DFT results

When SnNb2Te4 (space group P21/c) is calculated with r2SCAN+rVV10, the DOS-weighted average of E − EF over occupied Te 5s states is -11.66 eV, the n(Te 5p) per atom summed over filled states is 4.2 and the DOS-weighted average of E − EF over occupied Te 5p states is -3.32 eV. When TlAgSbTe3 (space group P21/m) is calculated with r2SCAN+rVV10, the DOS-weighted average of E − EF over occupied Sb 5s states is -8.89 eV, the n(Sb 5p) per atom summed over filled states is 2.8, the n(Te 5s) per atom summed over filled states is 1.8, the DOS-weighted average of E − EF over occupied Te 5s states is -10.78 eV, the n(Te 5p) per atom summed over filled states is 4.3 and the DOS-weighted average of E − EF over occupied Te 5p states is -2.17 eV. When Zr4AuC2As (space group P-6m2) is calculated with r2SCAN, the DOS-weighted average of E − EF over occupied As 4s states is -11.03 eV, the n(As 4p) per atom summed over filled states is 3.8 and the DOS-weighted average of E − EF over occupied As 4p states is -3.00 eV. We ran r2SCAN+rVV10 on CsNiPaSe3 (space group P21/m) and found that its DOS-weighted average of E − EF over occupied Pa 5f states is -1.94 eV, its n(Se 4p) per atom summed over filled states is 4.5 and its DOS-weighted average of E − EF over occupied Se 4p states is -3.70 eV. We ran r2SCAN+rVV10 on RbUSeS (space group R3m) and found that its DOS-weighted average of E − EF over occupied Se 4p states is -3.54 eV, its n(S 3p) per atom summed over filled states is 4.7 and its DOS-weighted average of E − EF over occupied S 3p states is -4.08 eV. When YbIrSb (space group Pnma) is calculated with r2SCAN, the DOS-weighted average of E − EF over occupied Sb 5s states is -10.39 eV, the n(Sb 5p) per atom summed over filled states is 3.3 and the DOS-weighted average of E − EF over occupied Sb 5p states is -4.00 eV. When Y2CTe (space group P63/mmc) is calculated with r2SCAN, the DOS-weighted average of E − EF over occupied Te 5p states is -3.06 eV. We ran r2SCAN+rVV10 on Y8BiSb3Te4 (space group R-3m) and found that its DOS-weighted average of E − EF over occupied Te 5p states is -4.46 eV. When Ag2MgInTe4 (space group I-4) is calculated with r2SCAN+rVV10, the DOS-weighted average of E − EF over occupied Te 5s states is -10.75 eV, the n(Te 5p) per atom summed over filled states is 4.7 and the DOS-weighted average of E − EF over occupied Te 5p states is -2.13 eV.